Computed values

crystal  case  theory  maximum PM-phase persistent d-shell moment [μB]  largest unscreened (instantaneous) d-shell local moment [μB]  mass enhancement m*/m
Ti3V intermetallic  thin (110)-oriented layer, ~11 Å thick, outermost Ti replaced by Zr  PBEsol+DMFT  0.420  2.001  1.270